Computed values

compound	system	method	remark	initial-state In 1s binding-energy shift (relative to its element's mean in the defect-free film) [eV]	initial-state In 1s binding-energy shift (relative to the same atom without the defect) [eV]
amorphous oxide of In and Ga in the atomic ratio 2:1	In atom (neighbours O at 2.11, 2.11, 2.15, 2.21 and 2.55 Å; H at 1.79 Å; nearest metal Ga at 3.10 Å; 1.79 Å from the defect) at interstitial H (charge -1; as H on metal; nearest metals In at 1.8 Å, In at 1.8 Å, Ga at 3.0 Å, Ga at 3.1 Å and In at 3.3 Å)	r²SCAN	not checked against measurements; a learned potential made the glass; usually not the lowest form at this charge; without the cell's charged background, about 0.2 eV higher per unit of positive charge; with the core hole its sign may differ	-0.07	0.02
amorphous In-Ga-Zn oxide (In:Ga:Zn = 3:1:1)	In atom (bonded to 5 O and 1 H; to 5 O without the defect; 2.20 Å from the defect) at interstitial H (charge -1; as H on metal; nearest metals In at 1.9 Å, In at 2.2 Å, Ga at 2.8 Å, Zn at 2.9 Å and In at 2.9 Å)	r²SCAN	not checked against measurements; a learned potential made the glass; usually not the lowest form at this charge; without the cell's charged background, about 0.2 eV higher per unit of positive charge; with the core hole its sign may differ	0.35	-0.05
non-crystalline In–Ga–Zn oxide with [In]:[Ga]:[Zn] = 1:2:1	In atom (bonded to 6 O; 3.93 Å from the defect) at interstitial H (charge -1; as a hydroxyl; nearest metals Ga at 2.5 Å, Ga at 2.5 Å, Ga at 2.8 Å, In at 2.8 Å and In at 3.0 Å)	r²SCAN	not checked against measurements; a learned potential made the glass; it may ionize in a larger cell; metals trap two of the electrons, and in HSE06 such forms are almost never as stable as charge +1; includes a lasting rearrangement of the glass; without the cell's charged background, about 0.2 eV higher per unit of positive charge; with the core hole its sign may differ	0.10	0.21
amorphous In-Ga-Zn oxide (In:Ga:Zn = 2:3:1)	In atom (bonded to 6 O; 3.26 Å from the defect) at interstitial H (charge -1; as H on metal; nearest metals Ga at 1.9 Å, Ga at 2.0 Å, In at 2.0 Å, Zn at 2.6 Å and In at 3.3 Å)	r²SCAN	not checked against measurements; a learned potential made the glass; usually not the lowest form at this charge; without the cell's charged background, about 0.2 eV higher per unit of positive charge; with the core hole its sign may differ	0.07	0.03
amorphous In-Ga-Zn oxide (In:Ga:Zn = 3:2:1)	In atom (neighbours O at 2.04, 2.11, 2.23, 2.23 and 2.36 Å; H at 1.78 Å; nearest metal Ga at 3.09 Å; 1.78 Å from the defect) at interstitial H (charge -1; as H on metal; nearest metals In at 1.8 Å, In at 2.2 Å, Zn at 2.8 Å, In at 3.2 Å and Ga at 3.4 Å)	r²SCAN	not checked against measurements; a learned potential made the glass; usually not the lowest form at this charge; without the cell's charged background, about 0.2 eV higher per unit of positive charge; with the core hole its sign may differ	-0.66	-0.48
amorphous oxide of In and Zn in the atomic ratio 5:1	In atom (bonded to 6 O; 3.71 Å from the defect) at an O vacancy (charge +2; the missing O was bonded to 3 In; nearest metals In at 1.9 Å, In at 2.1 Å, In at 3.0 Å, In at 3.6 Å and In at 3.7 Å)	r²SCAN	not checked against measurements; a learned potential made the glass; includes a lasting rearrangement of the glass; without the cell's charged background, about 0.2 eV higher per unit of positive charge; with the core hole its sign may differ	0.01	0.17
amorphous In-Ga-Zn oxide (In:Ga:Zn = 4:2:3)	In atom (bonded to 5 O; to 6 O without the defect; 2.40 Å from the defect) at an O vacancy (charge 0; the missing O was bonded to 1 In, 1 Ga and 2 Zn; nearest metals Ga at 1.5 Å, Zn at 1.7 Å, Zn at 2.1 Å, In at 2.4 Å and Zn at 3.4 Å)	r²SCAN	not checked against measurements; a learned potential made the glass; with the core hole its sign may differ	0.23	0.30
non-crystalline In–Ga–Zn oxide with [In]:[Ga]:[Zn] = 10:1:1	In atom (with a share of the trapped electrons; neighbours O at 2.14, 2.20, 2.22 and 2.35 Å; nearest metal In at 2.92 Å; 1.78 Å from the defect) at an O vacancy with one H 2.1 Å away (charge -1; as H on metal; the missing O was bonded to 3 In and 1 Zn; the metals nearest to the vacant site are In at 1.6 Å, In at 1.8 Å, Zn at 2.4 Å, In at 2.8 Å and In at 3.5 Å)	r²SCAN	not checked against measurements; a learned potential made the glass; it may ionize in a larger cell; metals trap two of the electrons, and in HSE06 such forms are almost never as stable as charge +1; without the cell's charged background, about 0.2 eV higher per unit of positive charge; with the core hole its sign may differ	0.31	0.39
amorphous In-Ga-Zn oxide (In:Ga:Zn = 1:4:1)	In atom (bonded to 5 O and 1 H; to 5 O without the defect; 2.10 Å from the defect) at interstitial H (charge -1; as H on metal; nearest metals In at 1.9 Å, In at 2.1 Å, Ga at 2.8 Å, In at 3.0 Å and Ga at 3.0 Å)	r²SCAN	not checked against measurements; a learned potential made the glass; usually not the lowest form at this charge; without the cell's charged background, about 0.2 eV higher per unit of positive charge; with the core hole its sign may differ	-0.32	-0.19
a-InGaZnO₄ (cooling rate 3 K/ps)	In atom (bonded to 6 O; 3.49 Å from the defect) at interstitial H (charge -1; as H on metal; nearest metals Ga at 1.8 Å, In at 1.9 Å, Ga at 2.6 Å, In at 2.8 Å and Zn at 3.5 Å)	r²SCAN	not checked against measurements; a learned potential made the glass; usually not the lowest form at this charge; includes a lasting rearrangement of the glass; without the cell's charged background, about 0.2 eV higher per unit of positive charge; with the core hole its sign may differ	-0.36	0.08
non-crystalline In–Ga–Zn oxide with [In]:[Ga]:[Zn] = 5:1:6	In atom (bonded to 5 O; 3.09 Å from the defect) at interstitial H (charge -1; as H on metal; nearest metals Zn at 1.6 Å, Zn at 1.7 Å, In at 3.1 Å, In at 3.4 Å and Zn at 3.4 Å)	r²SCAN	not checked against measurements; a learned potential made the glass; usually not the lowest form at this charge; includes a lasting rearrangement of the glass; without the cell's charged background, about 0.2 eV higher per unit of positive charge; with the core hole its sign may differ	0.28	-0.03
amorphous oxide of In and Ga in the atomic ratio 1:2	In atom (bonded to 6 O; 3.75 Å from the defect) at an O vacancy (charge +2; the missing O was bonded to 2 In and 1 Ga; nearest metals Ga at 2.2 Å, In at 2.5 Å, Ga at 2.5 Å, In at 2.9 Å and In at 3.5 Å)	r²SCAN	not checked against measurements; a learned potential made the glass; without the cell's charged background, about 0.2 eV higher per unit of positive charge; with the core hole its sign may differ	0.05	0.05